Computed values

a free-standing (110) film of 3 cation layers cut from rutile (P42/mnm) TiO2 (bare) was studied in PBEsol on r²SCAN+rVV10 geometries (remark: not checked against measurements; these methods wrongly put other TiO2 phases below rutile), where its energy relative to the bulk rutile (P42/mnm) phase equals 337.0 meV per cation.